First-principles data

r²SCAN gives an O atom (bonded to 3 In and 1 Zn; 3.98 Å from the defect) at interstitial H (charge +1; as a hydroxyl; nearest metals Ga at 2.4 Å, In at 2.5 Å, Ga at 2.5 Å, Ga at 2.8 Å and Ga at 3.0 Å) in a-In–Ga–Zn–O with cation ratio In:Ga:Zn = 2:3:1 (remark: not checked against measurements; a learned potential made the glass; includes a lasting rearrangement of the glass; without the cell's charged background, about 0.2 eV higher per unit of positive charge; with the core hole its sign may differ) an initial-state ΔBE(O 1s) vs. the O mean in the defect-free film of 0.00 eV and a ΔEB(O 1s, initial state) with respect to the same site in the defect-free cell of 0.00 eV.
RPBE gives diffusion of the pair of substitutional S and a vacancy on Si sites along the Σ3 (111)[1-10] symmetric tilt grain boundary in fluorite NiSi2 (remark: not checked against measurements) a ΔEm ([1-10]) of 1.42 eV, a ΔEm ([11-2]) of 1.42 eV, a lowest-direction migration energy relative to bulk of 0.06 eV and a migration barrier in the easiest direction minus the bulk's, plus the segregation energy of -0.24 eV.
RPBE on r2SCAN geometries predicts that Fe migration by the vacancy mechanism in PtAl2 in Fm-3m (on Al's site, paired with a vacancy of Al) (remark: not checked against measurements; activation energies built on it missed their lab check) has a barrier to long-range 3D migration of 0.85 eV and a peak energy of the highest impurity–vacancy exchange step, measured from the most strongly bound impurity–vacancy pair of 0.77 eV.
r2SCAN ΔSCF on r2SCAN+rVV10 geometries predicts that a Si atom (bonded to 4 Br, and to N of the surface) of intact adsorbed SiBr4 on clean TiN(100) surface (surface coverage 0.86 nm⁻²) (remark: not checked against measurements; partly dissociated, with a bond stretched by over 18%; at best metastable, as a reacted form is lower) has an EB(Si 2p3/2) + Φ(adsorbate-free surface) − EB(Si 2p3/2 of Si bonded to 4 Br in gas-phase SiBr4) of -6.11 eV, an initial-state Si 2p3/2 binding energy shift (vs. Si bound to 4 Br in gaseous SiBr4, work function of the adsorbate-free surface added) of -3.76 eV and a final-state (FS) term of the Si 2p3/2 CLS (ref. Si bound to 4 Br in SiBr4 gas, adsorbate-free surface WF added) of -2.35 eV.